When As2SSe2 (amorphous) is measured, the optical gap is 1.62 eV (298 K, photon energy where absorption coefficient is about 8 cm-1, optical transmission). SOGGA11-X predicts that As2SSe2 (C2/m, monoclinic) has a theoretical bandgap energy of 2.68 eV. DFT-PBEsol gives the V-Pd compound VPd2 (Cmcm, orthorhombic) a minimum optical phonon frequency ω_min at the Γ point (imaginary modes negative) of 110.3 cm⁻¹.